DFT (r2SCAN) run on CuAlSeS (space group I2_12_12_1) finished: avg. on-site spring constant k of Cu = 61 N/m, avg. on-site spring constant k of Al = 184 N/m, avg. on-site spring constant k of Se = 160 N/m, avg. on-site spring constant k of S = 165 N/m